Calculated properties

When Ni3Pt3Ge2Si (No. 6) ((001) biaxial strain, ε = -3%) is calculated with r²SCAN, the electronic DOS in a window of about ±0.2 eV centered on the Fermi energy is 0.239 states/eV per atom.
We ran PBE+D3(BJ) on ZnGeN2 (P-6m2) (at 12 GPa) and found that its electronic DOS in a window of about ±0.2 eV centered on the Fermi energy is 0.285 states/eV per atom and its average electron speed at the Fermi level is 4.033 10⁵ m/s.